Calculated properties

Within r²SCAN, the recoil ejection of InF from the surface of initially bare amorphous InGaZnO4, then with 7.7 HF per nm² added (In at z_top − 1.80 Å (z_top = highest atom), InF kicked as one unit along the outward normal, bonded to the surface via 3 In-O and 2 In-F, A = 1.16 nm², T = 0 K) (remark: not checked against measurements; a learned potential made the glass) is found to have a frozen-atom removal energy (to take neutral InF far away with every atom frozen) of 9.38 eV.